PBEsol run on ordered Zr₀.₅Hf₀.₅O₂ (P2/c) finished: V/N = 14.1 Å³/atom